Simulation summary

1. ordered Mg0.2Cd0.6Hg0.2Te in Cm: rMS-RPBEl theoretical VBM–CBM gap 0.77 eV
2. HfPd2Cu (100) in Pmmn, 9.1 Å film: r2SCAN+SOC theoretical VBM–CBM gap 0.00 eV
3. Be8Se7O in P3m1: DD-RSH-CAM theoretical VBM–CBM gap 3.29 eV
4. ScGa2InO6 in C2/c: HSE06 theoretical VBM–CBM gap 4.13 eV